First-principles data

- L10 martensite Ni2FeGa: r2SCAN V/N 11.7 Å3/atom
- Hf3Pt3In2Sb (Imm2): PBEsol V/N 21.1 Å3/atom